Task: estimate the harmonic transition-state theory on rev-vdW-DF2 result for the reaction Rh(C2H4)2(acac)* → Rh(CH3C(O)CHC(CH2)O)(C2H4)2* + H* on Rh(111) precovered with 10.2 Si per nm² (1.57 nm² cell, acac: acetylacetonate) (remark: this method missed its lab check on clean surfaces' barriers; the surface itself rearranges; a bond is so stretched that an adsorbate may be little more than its pieces; an adsorbed state may be short-lived; may be too fast, as any rise to the separated fragments isn't counted).
Answer: log10 of the forward rate constant in s⁻¹ (200 °C) 2.6, log10 of the forward rate constant in s⁻¹ (300 °C) 4.4 and log10 of the forward rate constant in s⁻¹ (400 °C) 5.7

Task: estimate the rev-vdW-DF2//r2SCAN+rVV10 result for the reaction GaCl(g) → GaCl* (adsorption of a growth species) on H-covered AlN(000-1) (H on three top atoms in four, 1.00 nm² cell) (remark: not checked against measurements).
Answer: adsorption energy (negative if bound) -1.26 eV

Q: What does r²SCAN give for Mn in place of W at the coincidence heterointerface of tetragonal WSi2(110) and Si-terminated zinc-blende (3C) SiC(111) (one solute atom per 0.71 nm², matched at 4:9 surface cells, rotated by 0.2°, SiC strained by -1.7% and -2.5%) (remark: this method missed its lab check; an idealized interface, with no sites tried inside the SiC; includes a transfer of charge that parted faces wouldn't have)?
A: The Rice-Wang change in the work of separation per solute atom (negative if embrittling) (solute on the SiC fracture surface) is 1.10 eV and the change in the work of separation per area (solute on the SiC fracture surface) is 0.25 J/m².

Q: What does r2SCAN ΔSCF on r2SCAN+rVV10 geometries give for a C atom (in a molecule with no bond to the surface; bonded to 2 H, C and P) of intact adsorbed BuPO3H2 on silylated SiO2 (α-cristobalite, (101) face) with 2.4 –OSi(CH₃)₃ and 2.4 residual OH per nm² (coverage 0.61 per nm²) (remark: its lab check passed, but had no case like this; one of several forms of this termination)?
A: The core-level C 1s binding energy (from the vacuum level of the adsorbate-free surface, calibrated to one measured line) is 289.96 eV.

Task: estimate the LAK on r2SCAN geometries result for an In atom (bonded to 5 O; to 6 O without the defect; 3.91 Å from the defect) at an O vacancy (charge +2; the missing O was bonded to 3 In and 1 Zn; nearest metals Zn at 2.1 Å, In at 2.5 Å, In at 2.6 Å, In at 2.8 Å and Zn at 3.1 Å) in amorphous indium gallium zinc oxide with an atomic ratio of In:Ga:Zn = 5:1:3 (remark: such values missed their lab check, which had only other elements; a learned potential made the glass; includes a lasting rearrangement of the glass).
Answer: quadrupole coupling C_Q of ¹¹⁵In -278 MHz

Task: estimate the r²SCAN result for a Si dangling bond (backed by one Ge, one O and one Si) near the interface of SiO2 on Si0.5Ge0.5(001) strained to Si (0.7 Å into the Si0.5Ge0.5 from interface 2, total charge 0, reaction: Si-H + H2O → Si-OH + H2) (remark: one path at one site in one model; an end point may not be fully relaxed; not checked against measurements).
Answer: energy of the initial state relative to the neutral passivated site alone and H2O in the gas 0.17 eV, energy of the transition state relative to the neutral passivated site alone and H2O in the gas 1.68 eV and energy of the final state relative to the neutral passivated site alone and H2O in the gas 0.25 eV

Q: What does r2SCAN+rVV10 give for a threefold-coordinated Ge atom with one dangling bond and three Ge neighbours, near the interface between Al2O3 and Ge(001) (0.7 Å into the Ge from interface 1, the upper (001) face of Ge against Al2O3, total charge 0, reaction: Ge-H + H2O → Ge-OH + H2) (remark: one path at one site in one model; an end point may not be fully relaxed; not checked against measurements)?
A: The energy of the final state relative to the neutral passivated site alone and H2O in the gas is 0.17 eV.

Q: What does PBEsol give for a pair made of N replacing Se and O replacing Se in 2H-WSe2 (2H polytype, at the measured lattice, charge -1, C3v symmetry, local vibrational mode: the highest of 5, shared by the defect's N and O)?
A: The harmonic wavenumber is 699 cm-1.